Simulation summary

Calculations on Bi substituting for Mg in MgCdZn2S4 (Amm2) (1 in 4) with GGA-PBEsol yield a lattice constant a of 3.898 Å, a lattice constant b of 7.834 Å, a lattice constant c of 11.46 Å, a mean distance from the doped site to its 4 nearest neighbours of 2.768 Å and a change in volume per atom of 2.678 %.
Calculations on oxygen at the nitrogen position (next to 2 Hf and 4 Zr) in ordered Hf0.5Zr0.5N (C2/m) (25% O) with GGA-PBE yield a lattice constant a of 10.72 Å, a lattice constant b of 3.218 Å, a lattice constant c of 5.642 Å, a mean distance from the doped site to its 6 nearest neighbours of 2.357 Å and a change in volume per atom of 0.395 %.
With r2SCAN+rVV10, we obtain for ordered Ge0.75Si0.25(10-10) (P63mc) (13.9 Å film, hydrogen-capped) an electron affinity of 3.70 eV.
With LDA, we obtain for ordered Si0.5Ge0.25Sn0.25(11-20) (P3m1) (6.1 Å film, hydrogen-capped) a calculated band gap of 1.84 eV.
With GGA-PBEsol, we obtain for Be2LaScO5 (Cc) a density of 4.762 g/cm³, a mean distance to the nearest neighbour of 1.738 Å, a lattice constant a of 7.336 Å, a lattice constant b of 7.150 Å, a lattice constant c of 7.496 Å and a β of the conventional cell of 90.06 °.
With r²SCAN, we obtain for ordered In0.5Ga0.5As(11-20) (P3m1) (4.1 Å film) a mean distance to the nearest neighbour of 2.465 Å, a distance between the film's outermost nuclei of 2.819 Å and a shortest distance between two atoms of 2.391 Å.
With r²SCAN, we obtain for ZnAlGaSe4 (I-4) a bulk modulus of 44 GPa.
Calculations on aluminum selenide(010) (Cc) (13.4 Å film) with SCAN yield an electron affinity of 3.93 eV.
Calculations on La2NiS4(100) (I4/mmm) (11.7 Å film) with GGA-PBE yield a net magnetic moment of 0.12 μB/atom.
Calculations on TiAlO3 (R3c) with r²SCAN yield a density of states within about 0.4 eV of the Fermi level of 0.458 states/eV per atom, a spin polarisation near the Fermi level of 99.85 % and a largest spin moment on one atom of 0.713 μB.
With r²SCAN, we obtain for the (110) surface of B2 ZrRu (Pm-3m) (18.3 Å film) a surface energy of 2.26 J/m2.
With GGA-PBEsol, we obtain for Cr4FeCoB4 (P4/m) a density of states within about 0.4 eV of the Fermi level of 0.888 states/eV per atom, a spin polarisation near the Fermi level of -7.74 % and a largest spin moment on one atom of 1.548 μB.